We ran G0W0+BSE on ZnSrTeO5 (C2/c) and found that its refractive index at 589 nm including excitonic effects is 1.833. When Zn2MgS3 (P3m1) (at 2 GPa) is calculated with HSE06+BSE, the refractive index at 589 nm including excitonic effects is 2.465. When KTaO3 (Pm-3m) (+1.2% shear strain between [110] and [001]) is calculated with HSE06+BSE, the refractive index at 589 nm including excitonic effects is 2.372. Measurements on unstrained KTaO3 (Pm-3m) find a refractive index of 2.14 (single crystal, long-wavelength electronic limit n_inf, extrapolated). We ran HSE06+BSE on LaBa2SbO6 (Fm-3m) (on the lattice of Ba2YSbO6) and found that its refractive index at 589 nm including excitonic effects is 2.087. We ran HSE06+BSE on wurtz-stannite Cu2MgSiS4 (+1.5% biaxial strain in the (001) plane) and found that its refractive index at 589 nm including excitonic effects is 2.596. We ran HSE06+BSE on MgGe2O5 (Cmcm) and found that its refractive index at 589 nm including excitonic effects is 1.927. We ran HSE06+BSE on GaGeO3 (P-31m) (-3.6% uniaxial strain along [11-20], other dimensions held) and found that its refractive index at 589 nm including excitonic effects is 1.942. We ran HSE06+BSE on MgBaSe2 (R3m) and found that its refractive index at 589 nm including excitonic effects is 2.770.